Ga2SbP (R3m) / r²SCAN / magnetization M: 0.00 μ_B/atom
MgCdGe2P4 (I-4) / r²SCAN / magnetization M: 0.00 μ_B/atom
Cu6Au5Si (Immm) / r²SCAN / magnetization M: 0.00 μ_B/atom
Sr2ZrNb4O9 (P4/mmm) / r²SCAN / magnetization M: 0.00 μ_B/atom
KNdW2O8 (C2/m) / HSE (remark: 4f moments left out) / magnetization M: 0.00 μ_B/atom
SnS2 (Fd-3m) / r²SCAN / magnetization M: 0.00 μ_B/atom
Li2CdTiO4 (I-42m) / r2SCANh / magnetization M: 0.00 μ_B/atom
Ba3Fe3TaSi2O14 (P321) / r²SCAN (remark: the magnetic order is undecided) / magnetization M: 0.22 μ_B/atom
SrZn2Sb2 (P-3m1) / vdW-DF-cx / magnetization M: 0.00 μ_B/atom
Mg14GaBi (P-6m2) / r²SCAN / magnetization M: 0.00 μ_B/atom
SrCuScS3 (Cmcm) / HSE / magnetization M: 0.00 μ_B/atom
Cu3Mg(OH)6Cl2 (R-3m) / r2SCAN+U (remark: the magnetic order is undecided) / magnetization M: 0.00 μ_B/atom